Simulation summary

Task: estimate the r2SCAN+U result for CuCo$_{3}$(PO$_{4}$)$_{4}$ (Pm, monoclinic).
Answer: mean electron mass 1.40 electron masses

Task: estimate the r2SCAN+rVV10 result for C$_{4}$H$_{8}$N$_{2}$O$_{6}$U (C2/c, monoclinic).
Answer: mean electron mass 36.00 electron masses

Q: What does r2SCAN+rVV10 give for Hg$_{3}$GeO$_{2}$F$_{6}$ (P-3m1, trigonal)?
A: The mean electron mass is 0.61 electron masses.

Q: What does r2SCAN meta-GGA give for NaLiTlF$_{5}$ (C2/c, monoclinic)?
A: The mean electron mass is 0.86 electron masses.

Task: estimate the r2SCAN+rVV10 result for molybdenum diselenide (P-6m2, hexagonal).
Answer: mean electron mass 0.68 electron masses
In experiments on MoSe2 (P63/mmc), the electron mass is 0.8 m_e (monolayer).

Task: estimate the r2SCAN+U+rVV10 result for CsSrCrCl6 (P312).
Answer: mean electron mass 17.00 electron masses

Q: What does r2SCAN+rVV10 give for Rb$_{2}$MgTiS$_{4}$ (I-4, tetragonal)?
A: The mean electron mass is 2.10 electron masses.

Task: estimate the r2SCAN+rVV10 result for FrPbCl3 (P4/mbm).
Answer: mean electron mass 0.31 electron masses

Q: What does r2SCAN meta-GGA give for Sr$_{2}$(O$_{2}$)F$_{2}$ (C2/m, monoclinic)?
A: The mean electron mass is 1.10 electron masses.

Task: estimate the r2SCAN meta-GGA result for CsLa(NH$_{2}$)$_{4}$ (Cc, monoclinic).
Answer: mean electron mass 0.50 electron masses

Q: What does r2SCAN meta-GGA give for columbite-type magnesium niobate?
A: The mean electron mass is 5.80 electron masses.

Q: What does r2SCAN meta-GGA give for MgCd$_{2}$PuO$_{6}$ (R3, rhombohedral)?
A: The mean electron mass is 19.00 electron masses.